Calculated properties

Ca$_{2}$Pt$_{3}$PdAl$_{4}$ in P-4m2, neutral aluminum antisite on the palladium site, 40-atom cell, chemical potentials of the pure elements; DFT (PBEsol); defect formation energy 1.34 eV
Al$_{5}$BN$_{3}$As$_{3}$ in P3m1, neutral boron antisite on the aluminum site (site 1 of 5), 48-atom cell, chemical potentials of the pure elements; DFT (r2SCAN); defect formation energy 4.15 eV
double perovskite Ca$_{2}$OsInO$_{6}$, neutral calcium vacancy, 40-atom cell, chemical potentials of the pure elements; SevenNet-l3i5+D3(BJ) (machine-learned potential) (remark: not the ground state); defect formation energy 5.96 eV
MgZr$_{2}$Ti in P4/mmm, neutral zirconium antisite on the titanium site, 36-atom cell, chemical potentials of the pure elements; hybrid DFT (HSE06) (remark: doubtful: it includes the strain energy of another functional's geometry); defect formation energy 0.25 eV
Pb$_{3}$CdSn$_{2}$S$_{6}$ in P-1, neutral lead vacancy (site 2 of 2), 36-atom cell, chemical potentials of the pure elements; DFT (r2SCAN) (remark: doubtful: it includes the strain energy of another functional's geometry); defect formation energy 1.03 eV
HfV3Al2C2 in P3m1, neutral C vacancy (next to 3 Hf and 3 V), 32-atom cell, from the pure elements; DFT (r2SCAN); defect formation energy 2.82 eV
Mg$_{2}$Au$_{4}$CuSn in R-3m, neutral magnesium antisite on the tin site, 32-atom cell, chemical potentials of the pure elements; hybrid DFT (HSE06) (remark: doubtful: it includes the strain energy of another functional's geometry); defect formation energy -1.07 eV
SnGe$_{2}$Te$_{3}$ in P3m1, neutral germanium vacancy (site 1 of 2), 24-atom cell, chemical potentials of the pure elements; DFT (PBEsol) (remark: doubtful: it includes the strain energy of another functional's geometry); defect formation energy 0.55 eV
MgLaPd in P-62m, neutral magnesium antisite on the lanthanum site, 27-atom cell, chemical potentials of the pure elements; DFT (PBEsol); defect formation energy 0.73 eV
Hf$_{2}$TaNbC$_{4}$ in R-3m, neutral tantalum antisite on the niobium site, 32-atom cell, chemical potentials of the pure elements; DFT (r2SCAN); defect formation energy -0.19 eV
In$_{6}$P$_{2}$As$_{3}$Sb in P1, neutral arsenic antisite on the indium site (site 6 of 6), 24-atom cell, chemical potentials of the pure elements; r²SCAN+D3(BJ); defect formation energy 2.01 eV
RhZn$_{2}$Ga in P6$_{3}$/mmc, neutral carbon interstitial, 32-atom cell, chemical potentials of the pure elements; DFT (PBEsol) (remark: doubtful); defect formation energy 1.55 eV
Zr4AlC2Sb in P-6m2, neutral Sb vacancy, 32-atom cell, from the pure elements; DFT (PBEsol); defect formation energy 2.10 eV
Bi$_{3}$Sb$_{3}$Se$_{2}$Te$_{7}$ in P1, neutral selenium interstitial, 30-atom cell, chemical potentials of the pure elements; rVV10; defect formation energy 1.00 eV
K$_{2}$ThAu$_{2}$Te$_{4}$ in C2/m, neutral gold antisite on the thorium site, 36-atom cell, chemical potentials of the pure elements; SCAN+rVV10 (remark: doubtful: it includes the strain energy of another functional's geometry); defect formation energy 5.86 eV
WMoSeTe$_{3}$, neutral tellurium vacancy (site 1 of 3) in a sheet, 36-atom cell, chemical potentials of the pure elements; WC (remark: doubtful: it includes the strain energy of another functional's geometry); defect formation energy 2.72 eV
MnO$_{2}$ in Pnnm, neutral oxygen vacancy, supercell size: 24 atoms, chemical potential limit: O-rich; hybrid DFT (HSE06) (remark: doubtful: it includes the strain energy of another functional's geometry); defect formation energy 2.23 eV
Sc$_{6}$BiO$_{12}$ in R-3, neutral scandium vacancy, 38-atom cell, chemical potentials of the pure elements; hybrid DFT (HSE06) (remark: doubtful: it includes the strain energy of another functional's geometry); defect formation energy 11.88 eV
La$_{4}$Sb$_{3}$O$_{4}$ in C2, neutral oxygen vacancy (site 2 of 3), 33-atom cell, chemical potentials of the pure elements; DFT (r2SCAN) (remark: doubtful: it includes the strain energy of another functional's geometry); defect formation energy 6.09 eV
BaCaZnSe3 in Cmcm, neutral Se vacancy (6-fold site), 36-atom cell, from the pure elements; DFT (PBEsol); defect formation energy 3.51 eV
InGaPAs in P2, neutral In-on-As antisite (site 2 of 2), 24-atom cell, from the pure elements; hybrid DFT (HSE06) (remark: doubtful: it includes the strain energy of another functional's geometry); defect formation energy 2.67 eV
CaRhAl11 in P-1, neutral Al vacancy (next to 9 Al, 2 Ca and 1 Rh), 26-atom cell, from the pure elements; DFT (PBEsol); defect formation energy 0.63 eV
HfIr$_{3}$B$_{4}$ in P-3, neutral iridium vacancy, 48-atom cell, chemical potentials of the pure elements; PET-OMat-S (machine-learned potential); defect formation energy 2.81 eV
Ta$_{6}$NbWC$_{8}$ in Immm, neutral tantalum vacancy (site 1 of 3), 32-atom cell, chemical potentials of the pure elements; PET-OMat-S (machine-learned potential); defect formation energy 3.44 eV
CaF2 in P-62m, neutral Ca vacancy (site 1 of 2), 27-atom cell, F-rich; SevenNet-0 (machine-learned potential); defect formation energy 1.80 eV
YPdGa$_{2}$ in Cmcm, neutral palladium antisite on the yttrium site, 32-atom cell, chemical potentials of the pure elements; r²SCAN+D3(BJ)+SOC; defect formation energy 2.50 eV
Ti$_{3}$Al$_{3}$Si$_{2}$C$_{4}$ in P-3m1, neutral titanium antisite on the aluminum site (6-fold site), 48-atom cell, chemical potentials of the pure elements; DFT (r2SCAN) (remark: doubtful: the cells may differ in a second way, such as a distortion that only some of them made, so their differences needn't come from the stated change); defect formation energy -2.64 eV
Cd$_{3}$Zn$_{3}$S$_{4}$Se$_{2}$ in P-4m2, neutral sulfur vacancy (site 2 of 2), 24-atom cell, chemical potentials of the pure elements; BLYP+D3(BJ); defect formation energy 3.40 eV
Mg$_{3}$Zn$_{4}$O$_{7}$ in C2/m, neutral zinc vacancy (site 1 of 2), 42-atom cell, chemical potentials of the pure elements; MACE-MPA-0 (machine-learned potential); defect formation energy 2.29 eV
In$_{4}$Al$_{2}$P$_{3}$As$_{3}$ in R3, neutral arsenic vacancy (site 1 of 3), 24-atom cell, chemical potentials of the pure elements; hybrid DFT (HSE06) (remark: doubtful: it includes the strain energy of another functional's geometry); defect formation energy 2.63 eV
In$_{2}$GaAl$_{4}$P$_{7}$ in Cm, neutral gallium antisite on the aluminum site (site 3 of 4), 28-atom cell, chemical potentials of the pure elements; DFT (PBEsol); defect formation energy 0.37 eV
KLaGeS$_{4}$ in P2$_{1}$, neutral germanium antisite on the sulfur site (site 4 of 4), 28-atom cell, chemical potentials of the pure elements; DFT (LDA) (remark: doubtful: it includes the strain energy of another functional's geometry); defect formation energy 3.84 eV